First-principles data

Calculations on a nanosheet of Mo₂SSe₂Te (P2₁/m) (2-layer) with DFT-PBE yield a hole conductivity effective mass (directional harmonic mean) of 1.677 m0.
With DFT-PBEsol, we obtain for a neutral vacancy on the Br sublattice (V_Br) in rock-salt RbBr (Fm3̄m) (32 atoms/cell) (remark: doubtful) a total magnetic moment per cell of 0.999 μB.
Calculations on a nanosheet of CdZnCl₄ (C2/m) (1 monolayer) with PBE+D3(BJ) yield an electron affinity χ of 3.74 eV.
With DFT-PBEsol, we obtain for Ag replacing Ca (Ag_Ca) in CaZnF₄ (Cmmm) (1/4 substitution) a total magnetic moment per cell of 1 μB and a largest on-site spin moment of 0.540 μB.
With MS2, we obtain for KAlMo2O8 (P-3m1) (remark: doubtful: it includes the strain energy of another functional's geometry) an E_form of -2.37 eV/atom.
Calculations on SnSiC₂ (P3m1) with DFT-PBEsol yield a lattice constant a of 3.322 Å and a cell parameter along the c axis of 10.94 Å.
With PET-OMat-S (machine-learned potential), we obtain for YSc₂InN₄ (I4̄m2) a V/N of 12.8 Å^3/atom.
With optB86b-vdW, we obtain for ZnCuAl₄O₈ (F4̄3m) a largest on-site spin moment of 0.612 μB.
With PBE0@PBE, we obtain for a neutral vacancy on the Sn sublattice (V_Sn) in a sheet of ZrSn₂S₆ (27 atoms/cell) (remark: doubtful) an E_vac − E_VBM of 7.17 eV.
With DFT-r2SCAN, we obtain for HfTi₂NiSi₄ (Pm) a D(E) averaged from about 0.4 eV below to about 0.4 eV above E_F of 0.534 states/eV per atom and an enthalpy of mixing ΔH_mix from the Pm end members Ti₃NiSi₄ and Hf₃NiSi₄ of 23.52 meV per atom.
Calculations on Ti₂SnGeO₈ (P1̄) with DFT-PBEsol yield a density of 5.423 g/cm3, a mean nearest-neighbor separation of 1.929 Å, a lattice constant a of 4.600 Å, a cell length b of 5.475 Å, a cell parameter along the c axis of 5.490 Å and an average bond length from Sn to its 6 closest atoms of 2.055 Å.
With DFT (LDA), we obtain for the (100) surface plane of RhCo (C2/m) (16.6 Å thick film) (remark: doubtful: it includes the strain energy of another functional's geometry) a surface energy σ of 2.76 J m-2.
With DFT-r2SCAN, we obtain for a neutral O vacancy (site 2 of 3) in Al2O3 (R3m) (35-atom cell, O-rich) a formation enthalpy of 7.26 eV.
Calculations on CoMgCr₄O₈ (F4̄3m) with WC (remark: not the ground state) yield a largest on-site spin moment of 2.729 μB.
Calculations on CdZnSeTe (R3m) with DFT-r2SCAN yield a lattice constant a of 4.333 Å, a cell parameter along the c axis of 21.18 Å, a density of 5.560 g/cm3, a mean nearest-neighbor separation of 2.553 Å and a shortest interatomic distance of 2.451 Å.
With DFT-PBEsol, we obtain for Bi replacing Ge (Bi_Ge) (next to 1 C) in Ge₃Si₂C (Cm) (1/18 substitution) a D(E) averaged from about 0.4 eV below to about 0.4 eV above E_F of 0.142 states/eV per atom.
With rVV10, we obtain for the (11-20) surface of PbCdSSe (P3m1) (6.1 Å film) an E_vac − E_VBM of 4.99 eV.
With PET-OMat-S+D3(BJ) (machine-learned potential), we obtain for a nanosheet of Ga₂SeS (R3m) (4-layer) a cleavage energy E_cl of 0.31 J m-2.
With DFT (LDA), we obtain for C replacing N (C_N) (site 1 of 7) in Y₂Sc₂In₃N₇ (Imm2) (doped with 14.3% carbon) (remark: doubtful) a total magnetic moment per cell of 0.233 μB and a largest on-site spin moment of 0.063 μB.
With DFT (LDA), we obtain for a nanosheet of Fe₂PCl (P4mm) (1 monolayer) (remark: doubtful) a cleavage energy E_cl of 0.43 J m-2.
With PET-OMAD-S (machine-learned potential), we obtain for the (112̄0) surface plane of CaTlScN₂ (R3m) (3.4 Å thick film) a surface energy σ of 1.12 J m-2.
With DFT-PBE, we obtain for B replacing C (B_C) in magnesite (MgCO₃) (R3̄c) (doped with 25% boron) a lattice constant a of 4.688 Å, a cell parameter along the c axis of 15.29 Å, a ⟨d_NN⟩ (dopant site, 3-fold coordination) of 1.375 Å and an atomic volume change ΔΩ/Ω_0 of 0.883 %.
Calculations on a nanosheet of CrPS₄ (C2/m) (2-layer) with DFT-r2SCAN yield a magnetic moment of 0.50 μB per atom.
With DFT-r2SCAN, we obtain for the (001) surface plane of orthorhombic BaCl₂ (Pnma) (18.7 Å thick film) a computed E_gap of 5.71 eV.
With DFT-PBEsol, we obtain for the (010) surface plane of Al₅InP₃As₃ (Cm) (17.9 Å thick film) a mean nearest-neighbor separation of 2.399 Å, a slab thickness between the outermost nuclei of 16.94 Å and a shortest interatomic distance of 2.338 Å.
Calculations on a neutral vacancy on the In sublattice (V_In) (next to 3 As and 1 Sb) in In₂GaAsSb₂ (Pmn2₁) (vs. pure elements, 24 atoms/cell) with SCAN (remark: doubtful: it includes the strain energy of another functional's geometry) yield a formation enthalpy of 3.04 eV.
With DFT-PBE, we obtain for the (112̄0) surface plane of ScAlN₂ (R3̄m) (4.6 Å thick film) a mean nearest-neighbor separation of 2.070 Å, a slab thickness between the outermost nuclei of 3.132 Å and a shortest interatomic distance of 1.973 Å.
Calculations on a neutral O vacancy (next to 2 Al, 1 In and 1 Mg) in MgInAlO4 (Imma) (28-atom cell, from the pure elements) with MACE-MPA-0 (machine-learned potential) yield a formation enthalpy of 5.39 eV.
Calculations on the (100) surface of Sr2TiSnO6 (I4/m) (5.6 Å film) with DFT-r2SCAN yield a surface energy σ of 1.09 J m-2.
With DFT-PBE, we obtain for TaNbCP (P6̄m2) a D(E) averaged from about 0.2 eV below to about 0.2 eV above E_F of 0.517 states/eV per atom, a mean Fermi velocity ⟨v_F⟩ of 4.790 10⁵ m/s, a Hill-averaged shear modulus G_H of 45.49 GPa, a Young's modulus (Voigt–Reuss–Hill average) of 125.7 GPa, a second-order elastic constant C11 of 229.1 GPa and a second-order elastic constant C12 of 208.2 GPa.
Calculations on a sheet of Ga2TeSe (R3m) (1 layer) with DFT (LDA) (remark: doubtful) yield an electron affinity χ of 3.98 eV.
With DFT-PBEsol, we obtain for Li₆VBr₈ (Fm3̄m) a largest on-site spin moment of 2.499 μB.